{"formula": "Al(CH3CH(CH2)CH3)2Cl/Al3Ti(110) (Al-terminated)", "xc": "optB88-vdW//rev-vdW-DF2", "remark": "the same calculation in rev-vdW-DF2 missed its lab check on binding energies; some starts fell apart, so it may be short-lived", "adsorption free energy in the harmonic approximation at 200 °C and 10 Pa [eV]": -0.03, "adsorption free energy in the harmonic approximation at 300 °C and 10 Pa [eV]": 0.27, "adsorption free energy in the harmonic approximation at 400 °C and 10 Pa [eV]": 0.56}
{"formula": "SiHCl3 adsorbed on Mo/Si-terminated tetragonal MoSi2(110)", "xc": "r2SCAN+rVV10//rev-vdW-DF2", "remark": "the same calculation in rev-vdW-DF2 missed its lab check on binding energies", "adsorption free energy in the harmonic approximation at 200 °C and 10 Pa [eV]": -0.59, "adsorption free energy in the harmonic approximation at 300 °C and 10 Pa [eV]": -0.34, "adsorption free energy in the harmonic approximation at 400 °C and 10 Pa [eV]": -0.09}
{"formula": "CH3CHCH2 adsorbed at the Ru/Si-terminated (110) face of CsCl-type RuSi", "xc": "optB88-vdW//rev-vdW-DF2", "remark": "the same calculation in rev-vdW-DF2 missed its lab check on binding energies", "adsorption free energy in the harmonic approximation at 200 °C and 10 Pa [eV]": 0.42, "adsorption free energy in the harmonic approximation at 300 °C and 10 Pa [eV]": 0.68, "adsorption free energy in the harmonic approximation at 400 °C and 10 Pa [eV]": 0.94}
{"formula": "CpH* on Cu(111)", "xc": "optB88-vdW//rev-vdW-DF2", "remark": "the same calculation in rev-vdW-DF2 missed its lab check on binding energies", "adsorption free energy in the harmonic approximation at 200 °C and 10 Pa [eV]": 0.64, "adsorption free energy in the harmonic approximation at 300 °C and 10 Pa [eV]": 0.89, "adsorption free energy in the harmonic approximation at 400 °C and 10 Pa [eV]": 1.14}
{"formula": "SiH2I2 adsorbed on the Si-terminated C54 TiSi2(111) surface", "xc": "rev-vdW-DF2", "remark": "this method missed its lab check on binding energies; a pose with a barely broken bond is lower; some starts fell apart, so it may be short-lived", "adsorption free energy in the harmonic approximation at 200 °C and 10 Pa [eV]": 0.76, "adsorption free energy in the harmonic approximation at 300 °C and 10 Pa [eV]": 1.01, "adsorption free energy in the harmonic approximation at 400 °C and 10 Pa [eV]": 1.27}
{"formula": "SiF2 adsorbate on the Ni/Si-terminated NiSi(111) facet", "xc": "r2SCAN+rVV10//rev-vdW-DF2", "remark": "the same calculation in rev-vdW-DF2 missed its lab check on binding energies; some starts fell apart, so it may be short-lived", "adsorption free energy in the harmonic approximation at 200 °C and 10 Pa [eV]": -1.25, "adsorption free energy in the harmonic approximation at 300 °C and 10 Pa [eV]": -1.00, "adsorption free energy in the harmonic approximation at 400 °C and 10 Pa [eV]": -0.74}
{"formula": "MoOF(ads) on Mo(111)", "xc": "RPBE//rev-vdW-DF2", "remark": "the same calculation in rev-vdW-DF2 missed its lab check on binding energies", "adsorption free energy in the harmonic approximation at 200 °C and 10 Pa [eV]": -3.81, "adsorption free energy in the harmonic approximation at 300 °C and 10 Pa [eV]": -3.51, "adsorption free energy in the harmonic approximation at 400 °C and 10 Pa [eV]": -3.22}
{"formula": "AlH(CH3)I adsorbed on Al-terminated θ-CuAl2(001)", "xc": "rev-vdW-DF2", "remark": "this method missed its lab check on binding energies", "adsorption free energy in the harmonic approximation at 200 °C and 10 Pa [eV]": -0.52, "adsorption free energy in the harmonic approximation at 300 °C and 10 Pa [eV]": -0.25, "adsorption free energy in the harmonic approximation at 400 °C and 10 Pa [eV]": 0.01}